## Pd-Au-Cu compound Pd2Au2Cu [C2/m, monoclinic], (110)-oriented surface, film thickness 7.1 Å
PBEsol results
specific surface energy: 1.7 J/m^2

## Sr2CaZn9 [C2/m]
SevenNet-l3i5 (machine-learned potential) results
E_f: -0.2 eV/atom

## yttrium hafnium nitride (Y2Hf2N3) [C2/m, monoclinic], (010)-oriented surface, film thickness 5.0 Å
r²SCAN results
specific surface energy: 2.0 J/m^2

## AuSn3Te4 [R3m], neutral C interstitial, 32-atom cell, from the pure elements
HSE06 results
remark: doubtful: it includes the strain energy of another functional's geometry
energy of formation: 4.4 eV

## CaFeSbO5 [C2/c, monoclinic], neutral Fe vacancy defect (Vac_{Fe}), simulation box of 32 atoms
PBEsol+DMFT results
highest long-lived on-site d-electron moment in the paramagnetic (PM) phase: 4.593 Bohr magnetons
maximum equal-time d-shell moment: 4.629 Bohr magnetons

## IrGeSe [P-1, triclinic], neutral Ge antisite on the Ir site (Ge_{Ir}), vs. pure elements, 36 atoms/cell
PET-OMat-S+D3(BJ) (machine-learned potential) results
energy of formation: 2.2 eV

## TaMo3Se7Te [P3m1, trigonal], P at the Te position (P_{Te}), sublattice concentration 1/4
MS0 results
remark: doubtful: it includes the strain energy of another functional's geometry
substitution energy: 0.8 eV

## Ti-Nb-Mo compound TiNb5Mo6 [Immm, orthorhombic]
HISS results
calculated bandgap: 0.0 eV